Simulation summary

| Crystal | Symmetry | System | Functional | Remark | Result |
|---|---|---|---|---|---|
| CrB-type HfAl | Cmcm | r2SCAN structure, axes a < c < b | r²SCAN + Boltzmann transport with a constant mean free path | this method missed its lab check; so anisotropic that a polycrystal's value can lie far from the mean | ordinary Hall coefficient R0 at 295 K in a weak field parallel to a (negative for electron-like carriers) 12.3 ×10⁻¹⁰ m³/C; low-field Hall coefficient R0 for H ∥ b at T = 295 K 1.22 ×10⁻¹⁰ m³/C; low-field ordinary Hall coefficient RH at 295 K for B ∥ c 2.04 ×10⁻¹⁰ m³/C; direction-averaged initial slope dρ_H/dB of the ordinary Hall resistivity at 295 K (negative if electron-like) 5.18 ×10⁻¹⁰ m³/C |
| aluminum arsenide (AlAs) | - | Cl-on-As substitution, charge +2 | DFT (r2SCAN) | - | Cl off-centering distance d_off 0.03 Å |